Computed values

r2SCAN run on BeGeSi29N40 (100) surface (No. 6) finished: surface energy = 2.56 J/m2
r²SCAN+rVV10 run on Hg3Te2Se (Imm2), (100) surface finished: surface energy = 0.27 J/m2
r2SCAN run on Na8Ta9N18 (sodium tantalum nitride) (No. 162), (0001) facet finished: surface energy = 0.65 J/m2
r2SCAN run on CsScO2 (cesium scandium oxide) (No. 194), (10-12) facet finished: surface energy = 0.30 J/m2
r2SCAN run on LiCuO2 (lithium copper oxide) (No. 12), (10-1) facet finished: surface energy = 0.29 J/m2
r2SCAN run on SrBe2WN4 (strontium beryllium tungsten nitride) (No. 159), (0001) facet finished: surface energy = 0.61 J/m2
r2SCAN run on CeIr2 (Fd-3m), (100) surface finished: surface energy = 1.80 J/m2
r2SCAN run on BaTi5O11 (P21/c), (12-1) surface finished: surface energy = 0.96 J/m2
r2SCAN run on RhPt7O15F (0001) surface (No. 144) (remark: may be polar) finished: surface energy = 1.47 J/m2
r²SCAN+rVV10 run on SnPbP4N8 (012) surface (No. 7) (remark: perhaps lowered by a distortion) finished: surface energy = 1.41 J/m2
r2SCAN run on intermetallic Pd2AuAl (210) surface (No. 127) finished: surface energy = 1.53 J/m2
r²SCAN+D4 run on Sc4Se3SCl4 (10-1) surface (No. 6) finished: surface energy = 0.30 J/m2
r2SCAN run on RhPb2 (I4/mcm), (110) surface finished: surface energy = 0.49 J/m2
r²SCAN+rVV10 run on AgIrTe4 (silver iridium telluride) (No. 10), (100) facet finished: surface energy = 0.46 J/m2
r2SCAN run on Zr3Ti2Si3 (zirconium titanium silicide) (No. 62), (021) facet finished: surface energy = 1.90 J/m2
r2SCAN run on Hf4O5 (I4/m), (001) surface finished: surface energy = 0.88 J/m2
r2SCAN run on CsLaAu2As2 (P63/mmc), (0001) surface finished: surface energy = 0.37 J/m2
r2SCAN run on Zr5Si3C (11-20) surface (No. 193) finished: surface energy = 2.05 J/m2
r²SCAN+rVV10 run on MgZn2Cl6 (magnesium zinc chloride) (No. 15), (100) facet (remark: perhaps lowered by a distortion) finished: surface energy = 0.33 J/m2
r2SCAN run on Lu3As5O12 (11-20) surface (No. 146) (remark: may be polar) finished: surface energy = 0.80 J/m2
r2SCAN run on ZrGeSi (I41/amd), (112) surface finished: surface energy = 1.53 J/m2
r2SCAN run on intermetallic ScNbFe3Ni (10-17) surface (No. 160) finished: surface energy = 2.42 J/m2
r2SCAN run on intermetallic Ir9HgSn8Bi2 (0001) surface (No. 166) finished: surface energy = 0.28 J/m2
r2SCAN run on Zn4Ti3Ge3O16 (P-1), (110) surface finished: surface energy = 1.00 J/m2
r2SCAN run on intermetallic GdAl (230) surface (No. 57) finished: surface energy = 1.26 J/m2
r2SCAN run on Ti6ON2 (2-1-11) surface (No. 162) finished: surface energy = 1.88 J/m2
r2SCAN run on CuNi40IrTe32 (Pm), (001) surface finished: surface energy = 0.15 J/m2
PBEsol run on Rh3In5AlTe (Fmm2), (111) surface finished: surface energy = 1.08 J/m2
r²SCAN+rVV10 run on Bi3Sr3Ba4KTe3 (10-10) surface (No. 146) (remark: may be polar) finished: surface energy = 0.62 J/m2
r²SCAN+rVV10 run on Mg17Sb4Te11 (010) surface (No. 44) finished: surface energy = 0.41 J/m2
r2SCAN run on Ti2HgN (titanium mercury nitride) (No. 63), (010) facet finished: surface energy = 1.02 J/m2
r2SCAN run on Hf5BN4 (001) surface (No. 87) finished: surface energy = 1.75 J/m2